| Compound | Space group | Method | Result |
|---|---|---|---|
| tetragonal WNiSr2O6 | - | r2SCAN+U | ab-plane hole mass 1.8 m_0 |
| Pd2NiNb | Pmmn | r2SCAN | ε2^inter(0.5 eV) 38; ε2^inter(0.75 eV) 29; ε2^inter(1 eV) 29; ε2^inter(1.25 eV) 29; ε2^inter(1.5 eV) 35; ε2^inter(2 eV) 36 |
| Co2MoNb2Ta | Fmm2 | r2SCAN | avg. Bader vol. (Ta) 15.5 Å³; avg. Bader vol. (Nb) 14.9 Å³; avg. Bader vol. (Mo) 17.1 Å³; avg. Bader vol. (Co) 13.6 Å³ |
| Pt3RuNi2 | Cmmm | r2SCAN | volume 13.6 Å^3/atom |